formula & space group & functional & remark & adsorption energy ΔE_H calculated with HSE06+D4 [eV] \\
\hline
NiBa3O4(0001) slab & R-3, no. 148 & the study of adsorption in HSE06+D4 (starting from r2SCAN's structures) & - & -1.10 \\
Al2AsP(112) slab & P-4m2, no. 115 & the study of adsorption in HSE06+D4 (starting from r2SCAN's structures) & at this coverage & 0.41 \\
Sn2Ag6Ba(102) slab & P4/mmm, no. 123 & the study of adsorption in HSE06+D4 (starting from r2SCAN+rVV10's structures) & - & -0.03 \\
famatinite-type GaIn3As4(102) slab & - & the study of adsorption in HSE06+D4 (starting from r2SCAN+rVV10's structures) & - & 0.59 \\